{"formula": "ordered Cd0.5Hg0.5S", "sg": "P-4m2", "case": "lattice parameters set to CdHgSe2 values", "xc": "MACE-MPA-0 (machine-learned potential)", "lowest optical phonon at the zone centre (negative if imaginary) [cm⁻¹]": 30.79}
{"formula": "Ga6P5As", "sg": "P3m1", "xc": "r²SCAN", "lowest optical phonon at the zone centre (negative if imaginary) [cm⁻¹]": 47.82, "mean electronic relative permittivity": 9.457, "long-wavelength refractive index (mean over directions)": 3.075}
{"formula": "stannite-type Cu2ZnGeTe4", "case": "+1.5% uniaxial strain parallel to [001]", "xc": "r²SCAN", "lowest optical phonon at the zone centre (negative if imaginary) [cm⁻¹]": 55.84}
{"formula": "ZrMnC", "sg": "I-4m2", "xc": "PET-OMat-S (machine-learned potential)", "lowest optical phonon at the zone centre (negative if imaginary) [cm⁻¹]": 149.7}
{"formula": "zinc-blende CdSe", "sg": "F-43m", "case": "+2% biaxial strain in the (001) plane", "xc": "GGA-PBEsol", "lowest optical phonon at the zone centre (negative if imaginary) [cm⁻¹]": 159.7}
{"formula": "NaCaAsO4", "sg": "Pnma", "case": "ε_biax = +4.5% in the (001) plane", "xc": "GGA-PBE", "lowest optical phonon at the zone centre (negative if imaginary) [cm⁻¹]": 71.51}
{"formula": "SbNbO4", "sg": "P21/c", "case": "initial structure: P21/c", "xc": "GGA-PBEsol", "lowest optical phonon at the zone centre (negative if imaginary) [cm⁻¹]": 51.41, "mean electronic relative permittivity": 6.168, "long-wavelength refractive index (mean over directions)": 2.484, "observed": "SbNbO4 (stibiocolumbite, Pna21): refractive index = 2.44 (at 589 nm, middle principal value)"}
{"formula": "ordered Ba0.5Sr0.5ZrS3", "sg": "P-6m2", "xc": "GGA-PBE", "lowest optical phonon at the zone centre (negative if imaginary) [cm⁻¹]": -104.7}
{"formula": "Ga2AlPAs2", "sg": "P3m1", "xc": "r²SCAN", "lowest optical phonon at the zone centre (negative if imaginary) [cm⁻¹]": 60.76, "mean electronic relative permittivity": 9.736, "long-wavelength refractive index (mean over directions)": 3.120}
{"formula": "KLaZr2O6", "sg": "P4/mmm", "xc": "GGA-PBEsol", "lowest optical phonon at the zone centre (negative if imaginary) [cm⁻¹]": -81.15, "mean electronic relative permittivity": 4.775, "long-wavelength refractive index (mean over directions)": 2.185, "birefringence (extraordinary less ordinary index)": -0.030}
{"formula": "ordered Si0.5Ge0.5", "sg": "P3m1", "case": "-2% uniaxial strain parallel to [0001]", "xc": "GGA-PBEsol", "lowest optical phonon at the zone centre (negative if imaginary) [cm⁻¹]": 59.10}
{"formula": "NiAs2", "sg": "Pa-3", "case": "lattice parameters set to PtAs2 values", "xc": "r²SCAN", "lowest optical phonon at the zone centre (negative if imaginary) [cm⁻¹]": 96.71}